Simulation summary

1. Ag, Fe_{Ag} center, 1 of 27 replaced: PBEsol DOS spin polarization near EF -30.57 %, total spin moment ms of the cell 2.403 μB, maximum site-projected spin moment 2.860 μB
2. TiSe in Pnma, (001) face, 12.3 Å thick: PBEsol mean nearest-neighbour (NN) spacing 2.500 Å, geometric slab thickness excluding atomic radii 11.21 Å, smallest interatomic separation 2.436 Å
3. zinc-blende InSb in F-43m, (110) surface, 4.7 Å film: PBE E_vac − E_VBM 4.80 eV [experiment: ionisation energy = 4.84 eV (single crystal, (110) face, 1x1 surface)]
4. Cd3Zn2Se4Te in Cm: PET-MAD-S 1.6 (machine-learned potential) E_form -0.75 eV atom⁻¹
5. cubic Nb3Sn: optB88-vdW DOS near EF (about ±0.4 eV) 1.182 states/eV per atom
6. Hf2MnCo in P4/mmm, (110) face, 6.6 Å thick: LDA (VWN) (remark: doubtful) DOS near EF (about ±0.2 eV) 1.565 states/eV per atom
7. Hf3Ge2 in P4/mbm, (100) face, 10.8 Å thick: PET-OMat-S (machine-learned potential) γ_surf 2.08 J/m²
8. ScInN2 in Amm2: HSEsol theoretical largest eigenvalue gap in the neighborhood of the Fermi level 1.864 eV, theoretical E_LUMO − E_HOMO 1.864 eV
9. TaVO5 in Pnma, W_{V} center, 1 of 4 replaced: WC (remark: doubtful) total spin moment ms of the cell 0.494 μB, maximum site-projected spin moment 0.165 μB
10. In4AsP2Sb in P-42m: LAK electron effective mass 0.04 mₑ
11. PbSe, (110) film, about 13 Å thick, with Cd for the outermost Pb: LDA electron affinity 5.22 eV
12. MgHfB4 in Pmmm: PET-OMAD-S (machine-learned potential) E_form -0.57 eV atom⁻¹